| Compound | Symmetry | Functional | Result |
|---|---|---|---|
| Y<sub>3</sub>RuPt<sub>2</sub>In<sub>2</sub>Sn | Amm2 | r2SCAN meta-GGA | elastic constant (C11) 130 GPa; elastic constant (C12) 87.1 GPa; elastic constant (C13) 88.9 GPa; elastic constant (C22) 175 GPa; elastic constant (C23) 87.9 GPa; elastic constant (C33) 169 GPa |
| InAl<sub>2</sub>N<sub>3</sub> | Cc | r2SCAN meta-GGA | energy of formation -1.07 eV/atom |
| Nb<sub>14</sub>WPt | Cmmm | r2SCAN meta-GGA | mean Bader basin volume (Nb) 17.0 Å³; mean Bader basin volume (W) 20.3 Å³; mean Bader basin volume (Pt) 22.7 Å³ |
| Ti<sub>4</sub>CrSi<sub>3</sub> | I4/mcm | r2SCAN meta-GGA | energy of formation -0.72 eV/atom |